DFT results

the insertion of CHF into H3Ge-GeH3 by CCSD(T) at the basis limit -> ΔE‡ for insertion 17.69 kJ mol⁻¹, overall reaction energy -294.62 kJ mol⁻¹
Sb replacing Si in atomic plane 1 of the interface between amorphous Ti0.50Si0.50 and Si (site 2, coordinated to 1 Ti and 4 Si, wide sample 9) by r2SCAN (VASP, unrelaxed, k points: 3, spin orbit: False) -> segregation energy ΔE_seg vs. bulk -0.65 eV, electron barrier height shift -0.081 eV
P substituting for Si in plane 1 (site 1, 4 Si neighbors) at the a-Ti0.33Si0.67/Si interface, sample 3 by HSE06+SOC -> segregation energy ΔE_seg vs. bulk -0.79 eV, electron barrier height shift -0.376 eV
O/Cu(111) system at an applied strain of +2% by the mean of r2SCAN and BEEF-vdW -> adsorption energy of atomic oxygen at 1/4 monolayer coverage -1.64 eV, differential O adsorption energy from 1/4 to 1/2 ML -0.39 eV, incremental adsorption energy of O from 1/2 to 1 ML coverage 1.01 eV, work function shift at 1/4 ML coverage 1.01 eV, perpendicular stretch frequency ν⊥ of O adatoms at 1/4 ML 440 cm^-1, energy of surface–subsurface layer interchange in the presence of chemisorbed O 0.00 eV atom⁻¹
Si hopping along CH2(for O)-Si⁴⁺-O at a Si(001)/SiO2 interface, model A (around 19: Si-O-Si 144° and 155°) by HSE06 -> formation energy referenced to the atom in crystalline Si 3.37 eV, reaction energy of the hop 0.760 eV
O/Fe(110) system at an applied strain of +0.5% by r2SCAN (VASP, four layers) -> adsorption energy of atomic oxygen at 1/4 monolayer coverage -3.68 eV, work function shift at 1/4 ML coverage 0.44 eV
oxygen on the (0001) face of zirconium after a 103-langmuir dose of O2 at 400 K by r2SCAN (VASP) -> incremental adsorption energy per atom for the last O atoms -5.04 eV, mean adsorption energy of oxygen -6.03 eV
Si diffusion via O–Si⁴⁺–O at the SiO2/Si(110) interface (model B, hop around site 6, ∠Si–O–Si = 129° and 150°) by HSE06 -> formation energy referenced to the atom in crystalline Si 3.09 eV